formula & symmetry & case & method & result \\
\hline
ScIn$_{3}$Ti$_{2}$Se$_{10}$ & C2/m & - & r2SCAN+rVV10 & magnetic moment 0.00 μB/atom \\
Ti$_{2}$V$_{2}$AlC$_{3}$ MAX phase & - & - & DFT-r2SCAN & magnetic moment 0.00 μB/atom \\
MgFe$_{3}$Al$_{2}$Si$_{2}$N$_{8}$ & P$\bar{4}$ & - & DFT-r2SCAN & volume 10.6 Å³/atom \\
CuAl3SiAs4Se & P1 & - & DFT-HSE06 & computed least direct gap 2.11 eV \\
W$_{5}$Mo (111) & Cmmm & - & r2SCAN+rVV10 & work function 4.53 eV \\
Sc$_{3}$ZrAu$_{4}$ & Im$\bar{3}$m & - & DFT-r2SCAN & bulk modulus 122 GPa \\
ZrSnO$_{4}$ & Pmmm & temperature: 300 & DFT-r2SCAN & lattice thermal conductivity in its best direction at 300 K by the Boltzmann equation in r2SCAN 30.86 W/(m K); mean lattice thermal conductivity with one isotope of each element at 300 K by the Boltzmann equation in r2SCAN 24.69 W/(m K); share of the heat-carrying phonons' scattering that is by four-phonon collisions at 300 K by the Boltzmann equation in r2SCAN 5.0 %; free path beyond which half of the heat is carried at 300 K by the Boltzmann equation in r2SCAN 48.2 nm; lattice thermal conductivity along a at 300 K by the Boltzmann equation in r2SCAN 20.70 W/(m K); lattice thermal conductivity along b at 300 K by the Boltzmann equation in r2SCAN 20.51 W/(m K) \\
Mn$_{3}$NbO$_{8}$ & P1 & gap: HSE06, wavelength: 163, thickness: 500 & an independent-particle absorption spectrum (r2SCAN, shifted to HSE06's gap) & computed height of the onset of absorption above the band gap 0.45 eV; refractive index at 163 nm 1.84; birefringence at 163 nm 0.171 \\
ordered Cs$_{0.5}$K$_{0.5}$InSb$_{4}$ & Pmn2$_{1}$ & - & DFT-HSE06 & computed band gap 0.75 eV \\
ordered AgInTe$_{1.5}$Se$_{0.5}$ & C2 & temperature: 300 & Boltzmann equation in r2SCAN & mean lattice thermal conductivity at 300 K by the Boltzmann equation in r2SCAN 1.46 W/(m K); lattice thermal conductivity in its worst direction at 300 K by the Boltzmann equation in r2SCAN 1.40 W/(m K); ratio of the best direction's lattice thermal conductivity to the worst's at 300 K by the Boltzmann equation in r2SCAN 1.12; mean width of the phonons, as a share of their frequency, at 300 K by the Boltzmann equation in r2SCAN 5.63 %; share of the lattice thermal conductivity that is tunnelling between modes at 300 K by the Boltzmann equation in r2SCAN 5.68 % \\
Na$_{2}$InHf$_{2}$N$_{4}$F & R$\bar{3}$m & - & DFT-HSE06 & volume 12.6 Å³/atom \\
ZnBeO$_{2}$ & I$\bar{4}$2d & temperature: 300, grain: 20, mass of: Zn, mass: 24.3 & Boltzmann equation in r2SCAN, with Zn's mass set to 24.3 & mean lattice thermal conductivity at 300 K by the Boltzmann equation in r2SCAN, with one element's mass changed 41.87 W/(m K); lattice thermal conductivity in its best direction at 300 K by the Boltzmann equation in r2SCAN, with one element's mass changed 43.42 W/(m K); lattice thermal conductivity in its worst direction at 300 K by the Boltzmann equation in r2SCAN, with one element's mass changed 38.77 W/(m K); ratio of the best direction's lattice thermal conductivity to the worst's at 300 K by the Boltzmann equation in r2SCAN, with one element's mass changed 1.12; mean lattice thermal conductivity with one isotope of each element at 300 K by the Boltzmann equation in r2SCAN, with one element's mass changed 43.43 W/(m K); mean width of the phonons, as a share of their frequency, at 300 K by the Boltzmann equation in r2SCAN, with one element's mass changed 0.56 % \\
Cr$_{2}$BeSi$_{3}$ & P3$_{1}$12 & - & DFT-r2SCAN & magnetic moment 0.26 μB/atom \\
Mg$_{4}$P$_{6}$N$_{12}$Te (11$\bar{2}$0) & P6$_{3}$mc & - & DFT-r2SCAN & ionization potential 5.19 eV \\
Na$_{4}$GaVO$_{4}$ & R$\bar{3}$m & - & r2SCAN+U & bulk modulus 59 GPa \\
CoRhSi$_{4}$ & I4$_{1}$/amd & spin-orbit: if heavy & isotropic Eliashberg theory in r2SCAN & superconducting temperature by isotropic Eliashberg theory 2.6 K \\